When an antiparallel bilayer of GaSe-type AlSe on HfSe2 sliding from AbC AccA to AbC BaaB stacking (sites lettered from the bottom, anions in capitals, strained to a common lattice) is calculated with rev-vdW-DF2 (remark: not checked against measurements; sensitive to the choice of valence shells), the interlayer binding energy (in AbC AccA stacking) is 17.99 meV/Å², the sliding energy barrier per cell from AbC AccA stacking is 21.13 meV per unit cell, the interlayer sliding barrier per unit area leaving AbC AccA stacking is 1.740 meV Å⁻², the sliding barrier out of AbC BaaB stacking is 7.19 meV per unit cell and the theoretical interfacial shear strength for sliding out of AbC AccA stacking is 348 MPa.
When 1L-PtSe2 on polar 1L-Al2Se3 (α-In2Se3 type) (1×1 on 1×1 cells, the polar layer strained to fit, the polar layer's dipole away from PtSe2, which lies on its sixfold side) is calculated with rev-vdW-DF2 (remark: not checked against measurements; sensitive to the choice of valence shells), the interlayer binding energy Eb is 18.80 meV Å⁻² and the interlayer distance between facing atomic planes is 3.020 Å.
When monolayer GaS on a polar monolayer of CuGaP2Se6 (√3×√3 on 1×1 cells, rotated by 30°, the polar layer strained to fit, the polar layer's dipole towards GaS, which lies on its side with the Cu) is calculated with optB86b-vdW (remark: not checked against measurements; the polarity is only the starting one, as the polar layer doesn't keep both; sensitive to the choice of valence shells), the interlayer binding energy Eb is 20.43 meV Å⁻² and the interlayer distance between facing atomic planes is 3.180 Å.
When 6-layer WSe2 with AbA BcB CaC AbA BcB AbA stacking (sites lettered from the bottom, anions in capitals) is calculated with LDA (remark: not checked against measurements; the LDA lacks long-range dispersion), the interlayer E_bind (per interface) is 12.45 meV Å⁻².
We ran LDA on an antiparallel bilayer of WGe2N4 sliding from AbBcBbA BaAcAaB to AbBcBbA CbBaBbC stacking (sites lettered from the bottom, anions in capitals) (remark: not checked against measurements; the LDA lacks long-range dispersion) and found that its interlayer binding energy (in AbBcBbA BaAcAaB stacking) is 13.95 meV/Å².
When 4-layer MoSe2 with AbA BcB CaC AcA stacking (sites lettered from the bottom, anions in capitals) is calculated with rev-vdW-DF2 (remark: not checked against measurements; sensitive to the choice of valence shells), the interlayer E_bind (per interface) is 22.74 meV Å⁻².
We ran rev-vdW-DF2 on 1L-SnS2 on polar 1L-Al2Se3 (α-In2Se3 type) (1×1 on 1×1 cells, the polar layer strained to fit, the polar layer's dipole towards SnS2, which lies on its fourfold side) (remark: not checked against measurements; rough, as the gap is nearly or fully closed; sensitive to the choice of valence shells) and found that its interlayer binding energy Eb is 18.46 meV Å⁻² and its interlayer distance between facing atomic planes is 3.100 Å.
We ran rev-vdW-DF2 on AbA/BaB/AbA-stacked 3-layer H-MoTe2 (sites lettered from the bottom, anions in capitals) (remark: not checked against measurements; sensitive to the choice of valence shells) and found that its interlayer E_bind (per interface) is 24.01 meV Å⁻².
We ran optB86b-vdW on monolayer WS2 on a polar monolayer of CuInP2Se6 (2×2 on 1×1 cells, the polar layer strained to fit, the polar layer's dipole away from WS2, which lies on its side without the Cu) (remark: not checked against measurements; sensitive to the choice of valence shells) and found that its interlayer binding energy Eb is 20.14 meV Å⁻² and its interlayer distance between facing atomic planes is 3.360 Å.
When 4 layers of InSe stacked AbbA CaaC AccA CaaC (anion sites in capitals) (sites lettered from the bottom, anions in capitals) is calculated with rev-vdW-DF2 (remark: not checked against measurements; sensitive to the choice of valence shells), the interlayer E_bind (per interface) is 15.62 meV Å⁻².
When a 5-layer stack of MoS2 in AbA CaC AbA CaC AbA stacking (sites lettered from the bottom, anions in capitals) is calculated with optB86b-vdW (remark: not checked against measurements; this method probably binds layers somewhat too strongly), the interlayer E_bind (per interface) is 25.22 meV Å⁻².
We ran LDA on a 4-layer stack of WSi2N4 in AbBcBbA CaAbAaC AbBcBbA BcCaCcB stacking (sites lettered from the bottom, anions in capitals) (remark: not checked against measurements; the LDA lacks long-range dispersion) and found that its interlayer E_bind (per interface) is 9.83 meV Å⁻².
We ran rev-vdW-DF2 on 1L-PtSe2 on polar 1L-Ga2Se3 (α-In2Se3 type) (1×1 on 1×1 cells, the polar layer strained to fit, the polar layer's dipole towards PtSe2, which lies on its fourfold side) (remark: not checked against measurements; sensitive to the choice of valence shells) and found that its interlayer binding energy Eb is 18.10 meV Å⁻² and its interlayer distance between facing atomic planes is 3.020 Å.
When a 5-layer stack of BN in Ab Bc Ca Ab Bc stacking (sites lettered from the bottom, anions in capitals) is calculated with optB86b-vdW (remark: not checked against measurements; this method probably binds layers somewhat too strongly), the interlayer E_bind (per interface) is 25.52 meV Å⁻².